First-principles data

Formula  Symmetry  System  Theory  Remark  Result
HfC  Fm$\bar{3}$m, No. 225  Re diffusing by the vacancy mechanism, on the Hf sublattice, in a pair with one Hf vacancy  r²SCAN  -  Bader charge of Re (at the transition state) 0.54 e; magnetic moment of Re (at the transition state) 0 μB; relaxation volume (at the transition state) -2.6 Å³; shortest Re-C distance (at the transition state) 1.84 Å
sapphire (Al$_{2}$O$_{3}$)  -  Mg–H defect pair (Mg$_\text{Al}$–H$_\text{i}$), total spin moment of 2 μB in the +2 charge state and 1 μB in the +1 charge state  HSE06  it has rearranged away from the named sites; one charge is never the lowest (negative U)  transition level above valence band (+2/+1) 0.50 eV; transition level below conduction band (+2/+1) 7.61 eV
a 6-layer stack of WS2 in AbA BcB AbA BcB CaC BcB stacking  -  sites lettered from the bottom, anions in capitals  rev-vdW-DF2 with spin-orbit coupling  not checked against measurements  share of the valence band maximum on layer 6 from the bottom 8 %; conduction band minimum relative to the vacuum above (at 0.53 of the way from Γ to K) -4.422 eV; share of the conduction band minimum on layer 1 from the bottom 11 %; share of the conduction band minimum on layer 2 from the bottom 21 %; share of the conduction band minimum on layer 3 from the bottom 39 %; share of the conduction band minimum on layer 4 from the bottom 21 %
amorphous phase of In-Ga-Zn-O with 4:2:3 cation stoichiometry  -  O atom (neighbours Zn at 1.95 Å (which has 4 O), Ga at 1.97 Å (5 O), In at 2.07 Å (5 O)), defect-free quenched configuration #6, spectral broadening 1 eV, measured ZnO peak used as the energy calibration standard  LAK with a full core hole on r²SCAN geometries  not checked against measurements; a learned potential made the glass  peak cross-section of the O K-edge absorption (1st of 5 peaks) 0.78 Mb; peak cross-section of the O K-edge absorption (2nd of 5 peaks) 0.81 Mb; peak cross-section of the O K-edge absorption (3rd of 5 peaks) 0.58 Mb; peak cross-section of the O K-edge absorption (4th of 5 peaks) 0.80 Mb; peak cross-section of the O K-edge absorption (5th of 5 peaks) 0.36 Mb
InP  F-43m  ordered alloy with Al on 1 of 8 In sites, neutral In7AlP8 cell of symmetry F-43m, in shear on (111) along [11-2], other stresses relaxed  r²SCAN  -  volume change (at 21% shear strain) -1.4 %; volume change (at 24.5% shear strain) -2.0 %; volume change (at 28% shear strain) -2.7 %; volume change (at 31.5% shear strain) -3.4 %; volume change (at 35% shear strain) -4.3 %; volume change (at 38.5% shear strain) -5.2 %
an extra O atom in amorphous Ti42C17N41  -  mean over cells, without zero-point energy  r²SCAN  not checked against measurements; an unconverged hop may be higher; a cell of the glass isn't fully settled; the settled glass's own saddles weren't calculated, which makes the barrier unsure; for H in metallic glasses such barriers are mostly above the measured ones; a learned potential made the glass  activation energy of permeation (per atom, from triplet O2 gas) -0.73 eV
Ti-site-substituted SrTiO$_{3}$ in the perovskite structure (7 Hf per 8 f.u.)  -  one quasi-random supercell, stress: none, space group: P$\bar{1}$, pseudocubic axes: a ≤ b ≤ c  r²SCAN+rVV10  this method missed its lab check; omits the quantum motion that keeps real SrTiO3 non-polar  soft-mode share of the ionic permittivity along a 0.17
Sn-doped AlSb (F-43m, 6.25% of Al sites substituted, 1.1×10²¹ cm⁻³)  -  ordered neutral dopants, r2SCAN+rVV10 lattice parameters of the pristine host, spin-orbit coupling neglected  TASK on r²SCAN geometries  not checked against measurements; the conduction band edge is ill-defined  shift on doping of the lowest level into which the conduction band edge splits (minority spin) -0.389 eV; spectral weight of the lowest level into which the conduction band edge splits (minority spin) 26 %; shift on doping of the second-lowest level into which the conduction band edge splits (minority spin) 0.032 eV; spectral weight of the second-lowest level into which the conduction band edge splits (minority spin) 70 %
SiI3N(CH3)2 adsorbed on Si-terminated HfSi(210) (axes b < c < a)  -  -  rev-vdW-DF2  an adsorbate has partly split; some starts fell apart, so it may be short-lived  zero-point energy change on adsorption -0.02 eV; net Bader charge on the adsorbate -0.89 e; work function change on adsorption (one adsorbate per 1.07 nm²) -0.42 eV; highest harmonic wavenumber of the adsorbate 3022 cm-1
clean Ir(111)  -  band of the Mo-O stretch of O bonded to Ir and Mo (one mode per cell) at the reacting site after the step MoO2Cl2 → MoOCl2* + O*, cell area 1.0 nm²  rev-vdW-DF2  such values missed their lab check in r2SCAN+rVV10; the product may have lower forms  harmonic wavenumber 812 cm-1
monoclinic ZrO$_{2}$  -  Nb–H defect pair (Nb$_\text{Zr}$–H$_\text{i}$), charge 0, atom: Nb with 1 H at 1.71 Å and 7 O at 1.96 to 2.31 Å, part of the defect  HSE06 ΔSCF on r²SCAN geometries  such values missed their lab check, which had only other elements  core-level Nb 3d binding-energy shift (relative to Nb on Zr's site at charge +1) -1.34 eV
amorphous In-Ga-Zn oxide (In:Ga:Zn = 1:2:1)  -  O atom (of a hydroxyl; neighbours Ga at 1.90 Å (which has 4 O), Ga at 1.95 Å (5 O); H at 0.967 Å; 0.97 Å from the defect) at interstitial H (charge +1; as a hydroxyl; nearest metals Ga at 2.4 Å, Ga at 2.5 Å, Zn at 2.9 Å, In at 3.1 Å and Ga at 3.2 Å), 1 eV broadening, energy scale calibrated to ZnO's measured peak  r²SCAN with half a core hole  not checked against measurements; a learned potential made the glass  peak cross-section of the O K-edge absorption (1st of 2 peaks) 1.48 Mb; peak cross-section of the O K-edge absorption (2nd of 2 peaks) 0.47 Mb
the gas-phase dissociative ionization e⁻ + Ni(NMe2)2 → Ni(NMe2) + NMe2⁺ (rearranged) + 2 e⁻  -  -  PBE0-D3(BJ)//ωB97X-D3(BJ)  not checked against measurements; a ground state's spin is unsure  thermochemical threshold energy at 0 K 8.78 eV
monoclinic HfO$_{2}$  P2$_{1}$/c, No. 14  Ba–vacancy defect pair (Ba$_\text{Hf}$–V$_\text{O}$), lowest-energy configuration for each charge state  r²SCAN  not checked against measurements  transition level above valence band (0/-1) 3.91 eV; pressure coefficient of the transition level's height above the valence band (0/-1) 17 meV/GPa; pressure coefficient of the transition level's depth below the conduction band (0/-1) -11 meV/GPa
amorphous phase of In-Ga-Zn-O with 2:1:3 cation stoichiometry  -  O atom (of those within 4 Å) whose 1s level changes most at an O vacancy (charge 0)  r²SCAN with half a core hole  such values missed their lab check; a learned potential made the glass; some sites may ionize in a larger cell; some sites include a lasting rearrangement of the glass  onset of the O K-edge absorption (where the cross-section reaches 0.25 Mb, with 1 eV broadening, calibrated to ZnO's measured peak, mean over 27 sites) 531.36 eV; onset of the O K-edge absorption (where the cross-section reaches 0.25 Mb, with 1 eV broadening, calibrated to ZnO's measured peak, lowest of 27 sites) 530.27 eV; onset of the O K-edge absorption (where the cross-section reaches 0.25 Mb, with 1 eV broadening, calibrated to ZnO's measured peak, highest of 27 sites) 532.02 eV; scatter (1σ) of the onset of the O K-edge absorption (over 27 sites) 0.45 eV; onset of the O K-edge absorption (where the cross-section reaches 0.25 Mb, with 1 eV broadening, calibrated to ZnO's measured peak, mean over the 3 sites where it's bonded to 2 In and 1 Ga) 531.66 eV; onset of the O K-edge absorption (where the cross-section reaches 0.25 Mb, with 1 eV broadening, calibrated to ZnO's measured peak, mean over the 4 sites where it's bonded to 2 In and 2 Zn) 530.95 eV
F transfer to the surface (WOF$_{4}$* → WOF$_{3}$* + F*) on the Si-terminated (112) slab of tetragonal WSi$_{2}$ with a preadsorbed O layer of 12.1 atoms nm⁻²  -  surface cell area 1.24 nm²  harmonic transition-state theory on RPBE//rev-vdW-DF2  the barrier may be too high, as the path starts above the reactants' lowest state; the surface itself rearranges; the layer rearranges into a higher form than its reference, and a lower one may exist; may include a further rebuilding of the surface; DFT didn't follow the whole path; an earlier saddle may be higher  log10 of the reaction probability per collision from the gas (300 °C, if the layer doesn't block it) -18.4